Computed values

[DFT-PBE] CaCdPI (space group Pmm2, #25), P = 1 GPa: mean electron effective mass = 0.25 m_e
[r²SCAN+rVV10] WReSeTe₃ (space group P3m1, #156): computed band gap = 0.00 eV